{"formula": "Cr", "sg": "Im-3m", "case": "(311) surface plane, 3.8 Å slab", "xc": "r2SCAN meta-GGA", "remark": "doubtful", "N(E) within ~0.2 eV of E_F [states/eV per atom]": 0.688, "spin polarisation of the electronic states near the Fermi level [%]": -9.05, "maximum site-projected spin moment [μB]": 3.626}
{"formula": "NbRh", "sg": "Pmma", "case": "(100) surface plane, 20.4 Å slab", "xc": "HSE06 hybrid DFT", "N(E) within ~0.2 eV of E_F [states/eV per atom]": 0.607}
{"formula": "ScAl2Si", "sg": "P4/mmm", "case": "Ga_{Al} center, 1 in every 16 substituted", "xc": "r2SCAN meta-GGA", "substitutional energy [eV]": -0.1}
{"formula": "Na3BrI2", "sg": "I4/mmm", "case": "(110) surface plane, 6.3 Å slab", "xc": "HSE06 hybrid DFT", "γ_surf [J m-2]": 0.1}